DFT results

Task: estimate the r2SCAN meta-GGA result for MgPdPtZn [#216] (remark: elastically unstable).
Answer: elastic stiffness constant C11 111 GPa, elastic stiffness constant C12 164 GPa and elastic stiffness constant C44 83.1 GPa